crystal & case & method & remark & ¹⁷O quadrupolar coupling constant C_Q [MHz] \\
\hline
amorphous gallium-zinc oxide (1:1 Ga:Zn) & O atom (bonded to 2 Ga and 1 Zn; 2.01 Å from the defect) at interstitial H (charge +1; as a hydroxyl; nearest metals Zn at 2.4 Å, Zn at 2.5 Å, Zn at 2.5 Å, Ga at 3.0 Å and Zn at 3.0 Å) & HSE06 on r²SCAN geometries & such values missed their lab check; a learned potential made the glass & -3.73 \\